When substitutional silver on the calcium site (AgCa) in monoclinic Ca2O5W (space group C2) (1 in 8) is calculated with HISS (remark: doubtful: the cell isn't fully relaxed), the calculated maximum bandgap in the neighbourhood of the Fermi energy is 3.045 eV, the calculated energy of the lowest unoccupied state relative to the highest occupied state is 3.045 eV, the total spin magnetic moment of the cell is 1 Bohr magnetons and the maximum site-projected spin moment is 0.534 Bohr magnetons.
When a neutral Sb vacancy in FrSbO3 (space group P-1) (30-atom cell) is calculated with RS-DDH, the calculated maximum bandgap in the neighbourhood of the Fermi energy is 3.109 eV, the calculated energy of the lowest unoccupied state relative to the highest occupied state is 3.109 eV, the total spin magnetic moment of the cell is 5 Bohr magnetons and the maximum site-projected spin moment is 0.843 Bohr magnetons.
We ran HSE06 on orthorhombic BaO7Te2Zn (space group Ama2) and found that its calculated maximum bandgap in the neighbourhood of the Fermi energy is 3.472 eV and its calculated energy of the lowest unoccupied state relative to the highest occupied state is 3.472 eV.
When substitutional chromium on the bismuth site (CrBi) in rhombohedral bismuth ferrite (space group R3c) (1 in 8) is calculated with HSE06, the calculated maximum bandgap in the neighbourhood of the Fermi energy is 3.278 eV, the calculated energy of the lowest unoccupied state relative to the highest occupied state is 3.278 eV, the total spin magnetic moment of the cell is 3 Bohr magnetons and the maximum site-projected spin moment is 4.072 Bohr magnetons.
We ran GW (G₀W₀@PBEsol) on substitutional osmium on the iron site (OsFe) (site 2 of 2) in orthorhombic iron disilicide (1 in 8) and found that its calculated maximum bandgap in the neighbourhood of the Fermi energy is 1.050 eV and its calculated energy of the lowest unoccupied state relative to the highest occupied state is 1.050 eV. As measured, undoped FeSi2 (Cmce) has a band gap of 0.88 eV (thermal gap extrapolated to 0 K, intrinsic range, resistivity vs temperature).
We ran HSE06 on substitutional phosphorus on the arsenic site (PAs) in monoclinic AsCl3Zn3 (space group Pm) (1 in 4) and found that its calculated maximum bandgap in the neighbourhood of the Fermi energy is 2.192 eV and its calculated energy of the lowest unoccupied state relative to the highest occupied state is 2.192 eV.
We ran HSE06 on rhombohedral InO3Sc (space group R3) and found that its calculated maximum bandgap in the neighbourhood of the Fermi energy is 4.667 eV and its calculated energy of the lowest unoccupied state relative to the highest occupied state is 4.667 eV.
We ran LAK on 2H-gallium arsenide and found that its calculated maximum bandgap in the neighbourhood of the Fermi energy is 1.420 eV and its calculated energy of the lowest unoccupied state relative to the highest occupied state is 1.420 eV. Experimentally, GaAs (phase not stated) has a band gap of 1.4 eV (n+ layer, rounded value).